Computed values

formula; case; method; remark; energy of the heaped or upright form less the flat-lying form [eV]
Mn_5 adsorbed on pristine β-Si₃N₄(0001); unreacted on the surface; PBEsol; "the same calculation in r2SCAN+rVV10 missed its lab check; an atom lies within the surface; the surface is metastable, as it has a lower form"; 1.44
Mn 2-atom cluster supported on TiN(111) with a complete O layer occupying the next layer of N sites; unreacted on the surface; PBEsol; "the same calculation in r2SCAN+rVV10 missed its lab check; an idealized termination"; 1.08
a 5-atom Ru cluster on monolayer MoTe2; unreacted with the surface; PBEsol; "the same calculation in r2SCAN+rVV10 missed its lab check; rests on an intact structure that is metastable against reacting with the surface; the flat form isn't level"; -0.84